Computed values

At the DFT (r2SCAN) level, a Zn atom (bonded to 4 O; 3.19 Å from the defect) at interstitial H (charge -1; as a hydroxyl; nearest metals Ga at 2.3 Å, In at 2.7 Å, Zn at 2.7 Å, In at 2.9 Å and In at 3.0 Å) in a-InGaZnO (In:Ga:Zn = 2:1:3) (remark: not checked against measurements; a learned potential made the glass; the structure isn't a minimum in HSE06; it may ionize in a larger cell; metals trap two of the electrons, and in HSE06 such forms are almost never as stable as charge +1; without the cell's charged background, about 0.2 eV higher per unit of positive charge; with the core hole its sign may differ) shows a ΔE$_{B}$(Zn 1s, initial state) with respect to the pristine-film Zn average of 0.08 eV and an initial-state contribution to the Zn 1s binding energy shift, referenced to the same atom with no defect present of -0.18 eV.
According to r²SCAN-D4/SMD//B3LYP-D4, the aqueous cleavage of the Si-Si bond of Si(OH)-Si at a corner of a ten-atom cage cut from silicon and capped with H, as on a (111) face (a cluster model of silicon) by water (helped by NH3) (3 further explicit waters, etchant at 1 mol/L, direct path with no adduct) (remark: this method missed its lab check) has a Gibbs free energy barrier at 25 °C (largest rise from the reactants or any preceding minimum) of 50.3 kJ/mol and a decadic logarithm of the Eyring–Polanyi rate per bond in s⁻¹ at 25 °C with etchant at 1 mol dm⁻³ of 4.0.